Calculated properties

Compound  Symmetry  Case  Theory  Remark  Result
Ta2MoCo9  P-3m1  (0001) surface, 18.6 Å film  MACE-MPA-0 (machine-learned potential)  -  γ<sub>surf</sub> 2.56 J/m^2
Mn<sub>3</sub>Ge  Pm-3m, cubic  -  HSE06  doubtful: it includes the strain energy of another functional's geometry  E<sub>f</sub> 0.52 eV/atom
Zr6ZnBi2  P-62m  -  PBEsol  -  electronic DOS in a window of about ±0.4 eV centered on the Fermi energy 0.711 states/eV per atom
Bi<sub>4</sub>SeTe<sub>5</sub>  C2/m, monoclinic  (010) face, 8.7 Å thick layer  PBEsol  -  mean distance to the closest neighbouring atom 2.877 Å; slab thickness d between the centres of the outermost atoms 7.408 Å; closest atom–atom distance 2.792 Å